Calculated properties

| Crystal | Space group | Case | Functional | Remark | Result |
|---|---|---|---|---|---|
| amorphous In-Ga-Zn-O (In:Ga:Zn = 1:3:6) | - | Ga atom (with a share of the trapped electrons; neighbours O at 1.87, 1.87 and 1.94 Å; nearest metal Zn at 2.53 Å; 1.7 Å from the defect) at an O vacancy holding one H (charge -1; as H on metal; the missing O was bonded to 1 Ga and 3 Zn; nearest metals Zn at 1.5 Å, Ga at 1.7 Å, Zn at 2.0 Å, Zn at 2.3 Å and Ga at 3.5 Å) | LAK ΔSCF on r2SCAN geometries | not checked against measurements; a learned potential made the glass; metals trap two of the electrons, and in HSE06 such forms are almost never as stable as charge +1; without the cell's charged background, about 0.2 eV higher per unit of positive charge | Ga 2p binding energy relative to the average for gallium in the defect-free film -0.60 eV |
| β-silicon nitride | - | Na in an interstitial position (Na_i), net charge +1 e | r²SCAN | rough, as an atom is too loosely held to be harmonic | longitudinal force constant Φ_L(Na–N) for the 3 N atoms nearest to Na 0.6 eV/Å²; radial spring constant between sodium and the 4th to 6th closest nitrogen atoms 0.3 eV/Å² |
| the reaction TiBr4(g) + 8 SiH2I2(g) → TiSi2(s) + 4 SiI4(g) + 2 SiBr2(g) + 8 H2(g) | - | - | r2SCAN+rVV10//rev-vdW-DF2 | this method missed its lab check, putting depositions too far uphill | electronic energy of reaction 3.46 eV; Gibbs free energy of reaction at 200 °C and 1 bar partial pressure of each gas 1.03 eV; Gibbs free energy of reaction at 300 °C and 1 bar partial pressure of each gas 0.59 eV; Gibbs free energy of reaction at 400 °C and 1 bar partial pressure of each gas 0.14 eV |
| beta-Ga2O3 | C2/m | Li on Ga's site next to interstitial H, charge 0, spin 1/2, on the Ga site with 4 O at a mean 1.84 Å, about C1 symmetry, nucleus: Li with 4 O at 1.79 to 2.01 Å, part of the defect, 1.9 Å from the atom with the most spin | HSE | - | A(⁷Li) principal value (smallest in magnitude) 2.63 MHz; intermediate-magnitude principal value of the ⁷Li hyperfine tensor -5.91 MHz; largest-magnitude principal value of the ⁷Li hyperfine tensor -6.79 MHz |